Computed values

- Cu8CaAs4 in I4/m, point defect As_Cu[0] (9-fold site), 26-atom supercell, elemental reference states: vdW-DF2 (remark: doubtful: it includes the strain energy of another functional's geometry) formation energy 1.75 eV
- Al2Mg3Se6 in R3, point defect Zn_Mg, 1 out of 9: TASK theoretical width of the largest electronic gap close to E_F 4.062 eV, theoretical highest occupied to lowest unoccupied eigenvalue gap 4.062 eV
- α-PbO2-type germanium(IV) oxide, point defect Ta_Ge, doped with 6.25% tantalum: HSE06 hybrid DFT theoretical width of the largest electronic gap close to E_F 3.794 eV, theoretical highest occupied to lowest unoccupied eigenvalue gap 0.000 eV; vs lab value: undoped GeO2 (rutile, P42/mnm): band gap 4.68 eV
- BeSrSbH in P3m1, (11-20) face, 12.6 Å thick: HISS+SOC theoretical energy gap 1.79 eV
- La2PdAl2 in C2/m: OFR2 density of electronic states g(E) within roughly 0.2 eV on either side of the Fermi level 0.807 states/eV per atom
- WSSe in Pmma, sheet, 2 layers: r2SCAN meta-GGA VBM depth below vacuum 5.30 eV
- Sn3Ge2SiC2 in Pm: HSE06 hybrid DFT (remark: doubtful: it includes the strain energy of another functional's geometry) ΔH_f 0.73 eV/atom
- TiMo3Se6Te2 in Imm2: r²SCAN+D3(BJ) cell parameter a 3.391 Å, cell length b 26.35 Å, unit-cell parameter c 5.917 Å
- CoLa2Si in R3m, (11-20) face, 8.1 Å thick: HSE06 hybrid DFT (remark: doubtful: it includes the strain energy of another functional's geometry) E_surf 0.94 J m⁻²
- Sn7Pd4Sr3 in P-1, point defect Vac_Sn[0] (12-fold site), 28-atom supercell, elemental reference states: rMS-RPBEl (remark: doubtful: it includes the strain energy of another functional's geometry) formation energy 1.16 eV
- CaP4 in P2_1/c: DFT (PBEsol) Debye temperature (elastic) 357.3 K
- In4AlN5 in I-4m2, (100) surface, 6.9 Å film: r2SCAN meta-GGA (remark: doubtful: the cells may differ in a second way, such as a distortion that only some of them made, so their differences needn't come from the stated change) VBM depth below vacuum 5.36 eV